Simulation summary

Q: What does DFT (r2SCAN) give for Al3Ti5N9H2 (No. 160)?
A: The enthalpy of formation is -1.54 eV/atom.